{"compound": "BaTa2O6", "space_group": "P4/mmm", "system": "Vac(O)^0 (4-fold site), 36-atom supercell, referenced to the pure elements", "method": "MACE-MPA-0 (machine-learned potential)", "E_f [eV]": 5.40}